Calculated properties

Q: What does r²SCAN give for Ir (Fm$\bar{3}$m) ((110) biaxial tension, equal in-plane strains, zero out-of-plane normal stress) (remark: past the first instability in r2SCAN)?
A: The interatomic distance of the Ir-Ir neighbours stretched most by the load at 8% biaxial strain is 2.935 angstrom, the interatomic distance of the Ir-Ir neighbours stretched most by the load at 10% biaxial strain is 2.990 angstrom, the interatomic distance of the Ir-Ir neighbours stretched most by the load at 12% biaxial strain is 3.044 angstrom, the interatomic distance of the Ir-Ir neighbours stretched most by the load at 14% biaxial strain is 3.098 angstrom, the interatomic distance of the Ir-Ir neighbours stretched most by the load at 16% biaxial strain is 3.153 angstrom and the interatomic distance of the Ir-Ir neighbours stretched most by the load at 18% biaxial strain is 3.207 angstrom.